Computed values

Crystal; Space group; System; measured; Method; Remark; Surface energy [J/m2]
B2 MgAu; Pm-3m; (110) surface, 11.5 Å film; -; DFT (PBE); doubtful: it includes the strain energy of another functional's geometry; 0.80
Sn2STe; R-3m; (11-20) surface, 4.3 Å film; -; PET-OMat-S (machine-learned potential); -; 0.11
Ti2BC (100) surface; #11; 13.1 Å film; -; CHGNet 0.3.0 (machine-learned potential); -; 1.45
MgCd2SeTe2 (11-20) surface; #156; 4.5 Å film; -; DFT (PBEsol); doubtful: it includes the strain energy of another functional's geometry; 0.32
ordered Ge0.5Si0.5O2 (100) surface; #113; 6.5 Å film; -; MACE-MPA-0 (machine-learned potential); -; 0.96
Al2Zn (10-10) surface; #164; 9.7 Å film; -; DFT (PBE); -; 0.97
Co2Pd (10-10) surface; #164; 4.6 Å film; -; MEAM (force field); -; 1.95
BaSr4O5; Immm; (010) surface, 10.4 Å film; -; DFT (PBEsol); -; 0.49
CaBGeP (100) surface; #129; 8.0 Å film; -; MACE-MPA-0 (machine-learned potential); -; 0.58
CaCdF4; Pmmn; (100) surface, 3.9 Å film; -; PET-MAD-S 1.6 (machine-learned potential); -; 0.64
ordered PtGe0.5Si0.5 (010) surface; #31; 11.6 Å film; -; AM05; doubtful: it includes the strain energy of another functional's geometry; 1.39
ordered Hf0.5Ti0.5Se2 (010) surface; #7; 12.9 Å film; -; MACE-MPA-0 (machine-learned potential); -; 0.59
fcc Ag (001) surface; -; 12.2 Å film; Ag (Fm-3m): mean surface energy 1.14 J/m² (crystal-vapour); MACE-MPA-0 (machine-learned potential); -; 0.81
CoCuSn2; P-3m1; (11-20) surface, 7.9 Å film; -; DFT (PBEsol); -; 1.34
ordered Hf0.5Zr0.5O2 (100) surface; #119; 4.0 Å film; -; vdW-DF-C09; doubtful: it includes the strain energy of another functional's geometry; 1.10
RbCsFCl (110) surface; #99; 6.3 Å film; -; r2SCAN meta-GGA; doubtful: it includes the strain energy of another functional's geometry; 0.11
monoclinic GaAlO3 (100) surface; -; 11.8 Å film; -; DFT (PBEsol); -; 0.56
Al3Ni2Co (10-10) surface; #164; 7.0 Å film; -; MACE-MPA-0 (machine-learned potential); -; 1.95
Ti2CSi (100) surface; #11; 4.7 Å film; -; DFT (PBE); -; 1.32
NbTaO5 (010) surface; #11; 3.8 Å film; -; DFT (PBEsol); -; 0.60
CoLaSi (100) surface; #129; 8.1 Å film; -; DFT (PBE); -; 1.12
MnP-type NiSi (110) surface; #62; 8.4 Å film; -; DFT (PBE); doubtful: it includes the strain energy of another functional's geometry; 1.99
Al2GaP3 (100) surface; #119; 3.9 Å film; -; PBE+D3; doubtful: it includes the strain energy of another functional's geometry; 0.89
hexagonal close-packed Re (11-20) surface; -; 6.9 Å film; -; DFT-LDA; doubtful: it includes the strain energy of another functional's geometry; 3.75